Crystal & Space group & System & Theory & Remark & Result \\
\hline
KNa$_{2}$VO$_{4}$ & I$\bar{4}$2m, tetragonal & Hg atom occupying a Na lattice site (Hg$_\text{Na}$), site fraction 1/8 & HSE & - & calculated widest gap near the Fermi level 2.096 eV; calculated gap between filled and empty levels 1.120 eV; net spin moment of the cell 1 μB; largest spin moment on one atom 0.282 μB \\
BaPt2Al2 & P4/nmm & - & GGA-PBEsol & without LO-TO splitting & highest zone-center phonon frequency 297 cm-1 \\
CdZnS2 & Pmm2 & neutral Cd vacancy (site 1 of 2), 24-atom cell & PBEsol+D3(BJ) & doubtful: the moment doesn't fit the electron count, so bands are partly filled on this k-mesh & net spin moment of the cell 1.074 μB; largest spin moment on one atom 0.218 μB \\
GeSbTe$_{3}$ & P2$_{1}$/m, monoclinic & - & rev-vdW-DF2 & - & formation energy -0.1 eV/atom \\